DFT results

| Crystal | Symmetry | System | Functional | Remark | Result |
|---|---|---|---|---|---|
| GaIn2P3 | I-4m2, #119 | -3% biaxial strain in the (110) plane, other dimensions held | WC | - | harmonic mean of the directional hole effective masses 0.177 m₀ |
| PbSnI4 | R-3m | - | DFT-LDA | - | formation energy from the elements -1.03 eV/atom |
| Si2CO6 | C222, #21 | - | DFT-LDA | doubtful | harmonic mean of the directional hole effective masses 2.302 m₀ |
| ordered PtS0.75Se1.25 | P3m1, #156 | +1.2% biaxial strain in the (0001) plane | rev-vdW-DF2 | - | calculated band gap 0.00 eV |
| La2O2Te | I4/mmm | - | PBE0 | - | calculated band gap 3.46 eV |
| HfSSe | P3m1 | - | DFT-LDA | - | calculated direct band gap 1.470 eV |
| Sn3HfS2Se6 | P3m1, #156 | +1.6% biaxial strain in the (0001) plane | PBE+D3(BJ) | - | lattice constant a 3.831 Å; lattice parameter c 23.64 Å; crystallographic density Dx 5.929 g/cm^3; average nearest-neighbor distance ⟨dNN⟩ 2.684 Å; distance from tin to the closest atom in its first coordination shell 2.634 Å; longest Sn bond length in the first coordination shell 2.729 Å |
| ScAuZnO4 | R3m, #160 | - | DFT (PBEsol) | - | electronic DOS in a window of about ±0.2 eV centered on the Fermi energy 0.262 states/eV per atom |
| Zn3CaO4 | Cm, #8 | - | DFT (PBE) | - | crystallographic density Dx 4.565 g/cm^3; average nearest-neighbor distance ⟨dNN⟩ 2.025 Å; lattice constant a 12.32 Å; b lattice parameter 3.422 Å; lattice parameter c 5.866 Å; lattice parameter β (conventional cell) 117.9 deg |
| ordered In0.75Al0.25N | P3m1, #156 | - | MACE-MPA-0 (machine-learned potential) | - | formation energy from the elements -0.26 eV/atom |
| Ta2NiP3F3 | Cm, #8 | - | PBE+D3(BJ) | - | atomic volume 16.0 A^3/atom |
| ordered Sn0.5Si0.5S2 | P2, #3 | - | PBE+D3 | doubtful | electron effective mass 1.63 m₀ |
| indium vanadate | Cmcm, #63 | - | PBE0 | - | calculated direct band gap 5.413 eV |
| AlB3P4 | P-43m, #215 | +0.5% uniaxial strain along [111] | DFT (PBEsol) | doubtful | ε(0) 10.5 |
| NiPtSi2 | Pmn21, #31 | - | DFT (PBE) | - | atomic volume 13.9 A^3/atom |
| antiperovskite AlTi3N | - | +2% uniaxial strain along [110] | DFT-LDA | doubtful | strain energy Es 1.840 meV per atom |